Calculated properties

Calculations on an N atom (bonded to 2 C and Hf, and to Si of the surface) of intact adsorbed Hf(NEtMe)4 on dehydrated amorphous SiO2 with strained, exposed Si sites and 1.4 free OH/nm² (surface concentration Γ = 0.69 nm⁻²) with PBEsol ΔSCF on r2SCAN+rVV10 geometries (remark: not checked against measurements; one small patch, and a learned potential made the glass; the surface is metastable, as it has a lower form; at best metastable, as a reacted form is lower) yield a N 1s core-level shift relative to N bonded to 2 C and one Hf in gas-phase Hf(NEtMe)4 of 1.96 eV.